Calculated properties

PBEsol gives a sulfur-for-oxygen substitution (SO) in α-Ga2O3 [R-3c] (charge-neutral) an interatomic separation r(S-Ga) for the 2 Ga atoms closest to S of 2.17 Å, a S–Ga bond-stretching stiffness for each of the 2 Ga atoms closest to S of 11.8 eV/Å², a sulfur–gallium separation for the 3rd to 4th closest neighbouring gallium atoms of 2.26 Å and a S–Ga stretching force constant for the 3rd to 4th nearest Ga atoms of 7.7 eV/Å².